With scalar-relativistic LDA, we obtain for the boron–thallium neutral-atom pair in isolation (ΔE = E_pair − ΣE_atom, lowest electronic state identified) (remark: not checked against measurements; lacks spin-orbit coupling, which matters here) an interatomic potential energy U(r) at r = 1.4 Å of 7.201 eV, an interatomic potential energy U(r) at r = 1.5 Å of 3.641 eV, an interatomic potential energy U(r) at r = 1.6 Å of 1.279 eV, an interatomic potential energy U(r) at r = 1.8 Å of -1.243 eV and an interatomic potential energy U(r) at r = 2 Å of -2.168 eV.

Calculations on the strontium–lanthanum neutral-atom pair in isolation (ΔE = E_pair − ΣE_atom, lowest electronic state identified) with scalar-relativistic r2SCAN (remark: not checked against measurements; r2SCAN's free La atom has a configuration that isn't the lowest in CCSD(T)) yield an interatomic potential energy U(r) at r = 1.1 Å of 182.0 eV, an interatomic potential energy U(r) at r = 1.2 Å of 126.1 eV, an interatomic potential energy U(r) at r = 1.3 Å of 87.47 eV, an interatomic potential energy U(r) at r = 1.4 Å of 60.65 eV, an interatomic potential energy U(r) at r = 1.5 Å of 42.40 eV and an interatomic potential energy U(r) at r = 1.6 Å of 29.75 eV.

Calculations on the nickel–gold neutral-atom pair in isolation (ΔE = E_pair − ΣE_atom, lowest electronic state identified) with scalar-relativistic r2SCAN (remark: not checked against measurements) yield an interatomic potential energy U(r) at r = 0.8 Å of 445.5 eV, an interatomic potential energy U(r) at r = 0.9 Å of 267.3 eV, an interatomic potential energy U(r) at r = 1 Å of 164.9 eV, an interatomic potential energy U(r) at r = 1.1 Å of 103.2 eV, an interatomic potential energy U(r) at r = 1.2 Å of 64.85 eV and an interatomic potential energy U(r) at r = 1.3 Å of 40.52 eV.

With scalar-relativistic LDA, we obtain for the copper–molybdenum neutral-atom pair in isolation (ΔE = E_pair − ΣE_atom, lowest electronic state identified) (remark: not checked against measurements) an interatomic potential energy U(r) at r = 1.3 Å of 27.24 eV, an interatomic potential energy U(r) at r = 1.4 Å of 16.49 eV, an interatomic potential energy U(r) at r = 1.5 Å of 9.501 eV, an interatomic potential energy U(r) at r = 1.6 Å of 5.012 eV, an interatomic potential energy U(r) at r = 1.8 Å of 0.249 eV and an interatomic potential energy U(r) at r = 2 Å of -1.671 eV.

Calculations on an isolated pair of neutral Ar and Rh atoms (lowest electronic state found, relative to the separate atoms) with scalar-relativistic Hartree-Fock (remark: not checked against measurements) yield an interatomic potential energy U(r) at r = 2 Å of 3.029 eV, an interatomic potential energy U(r) at r = 2.2 Å of 1.538 eV, an interatomic potential energy U(r) at r = 2.4 Å of 0.843 eV, an interatomic potential energy U(r) at r = 2.6 Å of 0.502 eV, an interatomic potential energy U(r) at r = 2.8 Å of 0.321 eV and an interatomic potential energy U(r) at r = 3 Å of 0.213 eV.

With scalar-relativistic ωB97M-V, we obtain for an isolated pair of neutral Ti and Nb atoms (lowest electronic state found, relative to the separate atoms) (remark: not checked against measurements) an interatomic potential energy U(r) at r = 0.6 Å of 879.5 eV, an interatomic potential energy U(r) at r = 0.7 Å of 520.7 eV, an interatomic potential energy U(r) at r = 0.8 Å of 303.6 eV, an interatomic potential energy U(r) at r = 0.9 Å of 179.0 eV, an interatomic potential energy U(r) at r = 1 Å of 108.8 eV and an interatomic potential energy U(r) at r = 1.1 Å of 65.55 eV.

Calculations on the nitrogen–zirconium neutral-atom pair in isolation (ΔE = E_pair − ΣE_atom, lowest electronic state identified) with scalar-relativistic Hartree-Fock (remark: not checked against measurements) yield an interatomic potential energy U(r) at r = 1 Å of 37.89 eV, an interatomic potential energy U(r) at r = 1.1 Å of 20.37 eV, an interatomic potential energy U(r) at r = 1.2 Å of 10.17 eV, an interatomic potential energy U(r) at r = 1.3 Å of 4.247 eV, an interatomic potential energy U(r) at r = 1.4 Å of 0.900 eV and an interatomic potential energy U(r) at r = 1.5 Å of -0.815 eV.

With scalar-relativistic MP2, we obtain for the fluorine–zirconium neutral-atom pair in isolation (ΔE = E_pair − ΣE_atom, lowest electronic state identified) (remark: not checked against measurements) an interatomic potential energy U(r) at r = 0.3 Å of 2853.6 eV, an interatomic potential energy U(r) at r = 0.35 Å of 1939.6 eV, an interatomic potential energy U(r) at r = 0.4 Å of 1368.0 eV, an interatomic potential energy U(r) at r = 0.45 Å of 997.1 eV, an interatomic potential energy U(r) at r = 0.5 Å of 744.6 eV and an interatomic potential energy U(r) at r = 0.6 Å of 424.2 eV.

Calculations on the scandium–rhenium neutral-atom pair in isolation (ΔE = E_pair − ΣE_atom, lowest electronic state identified) with scalar-relativistic r2SCAN (remark: not checked against measurements; lacks spin-orbit coupling, which matters here) yield an interatomic potential energy U(r) at r = 1 Å of 130.0 eV, an interatomic potential energy U(r) at r = 1.1 Å of 78.26 eV, an interatomic potential energy U(r) at r = 1.2 Å of 46.60 eV, an interatomic potential energy U(r) at r = 1.3 Å of 26.84 eV, an interatomic potential energy U(r) at r = 1.4 Å of 14.61 eV and an interatomic potential energy U(r) at r = 1.5 Å of 7.319 eV.

With scalar-relativistic CCSD(T), we obtain for the scandium–thallium neutral-atom pair in isolation (ΔE = E_pair − ΣE_atom, lowest electronic state identified) (remark: not checked against measurements; lacks spin-orbit coupling, which matters here; less sure, as one determinant describes the pair poorly) an interatomic potential energy U(r) at r = 2 Å of 4.012 eV.

Calculations on the indium–hafnium neutral-atom pair in isolation (ΔE = E_pair − ΣE_atom, lowest electronic state identified) with scalar-relativistic ωB97M-V (remark: not checked against measurements) yield an interatomic potential energy U(r) at r = 0.4 Å of 7875.5 eV, an interatomic potential energy U(r) at r = 0.45 Å of 5425.2 eV, an interatomic potential energy U(r) at r = 0.5 Å of 3833.0 eV, an interatomic potential energy U(r) at r = 0.6 Å of 2068.7 eV, an interatomic potential energy U(r) at r = 0.7 Å of 1183.4 eV and an interatomic potential energy U(r) at r = 0.8 Å of 693.9 eV.

With scalar-relativistic r2SCAN, we obtain for the lithium–molybdenum neutral-atom pair in isolation (ΔE = E_pair − ΣE_atom, lowest electronic state identified) (remark: not checked against measurements) an interatomic potential energy U(r) at r = 0.35 Å of 791.3 eV, an interatomic potential energy U(r) at r = 0.4 Å of 564.1 eV, an interatomic potential energy U(r) at r = 0.45 Å of 408.8 eV, an interatomic potential energy U(r) at r = 0.5 Å of 301.9 eV, an interatomic potential energy U(r) at r = 0.6 Å of 173.7 eV and an interatomic potential energy U(r) at r = 0.7 Å of 106.2 eV.